a-HfO2, reaction Hf-O + NH3 → Hf-NH2 + H-O of one molecule with one Hf-O bond, at one 3.55 Å bond picked for a low transition state, with the attacked Hf bonded to 6 O, and the leaving O to 3 Hf at angles of 85°, 95° and 126° to the bond, in the product by r2SCAN+rVV10 (remark: a learned potential made the glass; other bonds change too; the attacked bond doesn't fully break) → QTAIM charge of the attacked Hf center 2.62 e, atoms-in-molecules (AIM) net charge of the leaving oxygen -1.36 e, Bader charge of the molecule-derived N -1.46 e, QTAIM charge of the transferred H atom 0.62 e